DFT results

[DFT (PBEsol)] orthorhombic AlAgSTe in I2_12_12_1, Br(Te) center, sublattice concentration 1/8: substitution energy = 0.35 eV
[DFT (PBEsol)] fergusonite NbLaO4, Sb(Nb) center, sublattice concentration 1/4: substitution energy = 5.05 eV
[HSE06 hybrid DFT] V7Ru in Im-3m, Mn substituting for V (next to 8 V), 1 in 28: substitution energy = 0.93 eV
[OFR2] hexagonal Pt2Si3 (platinum silicide) in P6_3/mmc, Cd(Pt) center, sublattice concentration 1/12 (remark: doubtful: it includes the strain energy of another functional's geometry): substitution energy = 3.15 eV
[r2SCAN meta-GGA] triclinic SnAg2BaSe3Te in P1, In(Sn) center, sublattice concentration 1/4 (remark: doubtful): substitution energy = -0.30 eV
[r2SCAN meta-GGA] hexagonal Zn4S3Se in P6_3mc, P(Se) center, sublattice concentration 1/6: substitution energy = 2.00 eV
[HSE06 hybrid DFT] In2Ga3AlAs6 in P2, Sn substituting for Ga (site 1 of 2), 1 in 6 (remark: doubtful: it includes the strain energy of another functional's geometry): substitution energy = 1.60 eV
[DFT (PBEsol)] hexagonal Cr-Ni compound CrNi5 in P-62m, Pd(Ni) center (next to 3 Cr and 9 Ni), sublattice concentration 1/30: substitution energy = 0.37 eV
[DFT (PBEsol)] trigonal Cd5Hg3S8 (cadmium mercury sulfide) in P3m1, I(S) center (site 3 of 8), sublattice concentration 1/24: substitution energy = 0.43 eV
[SevenNet-0 (machine-learned potential)] orthorhombic La-Pd-Ir-Sn compound La2Pd3IrSn4 in C222, In(Pd) center (4-fold site), sublattice concentration 1/9: substitution energy = 1.35 eV
[HSE06 hybrid DFT] kotoite-type Mn3B2O6, N(O) center (site 2 of 2), sublattice concentration 1/24 (remark: not the ground state): substitution energy = 3.96 eV
[DFT (PBEsol)] hexagonal Co5Ge3 (cobalt germanide) in P6_3/mcm, Al(Ge) center, sublattice concentration 1/12: substitution energy = -0.32 eV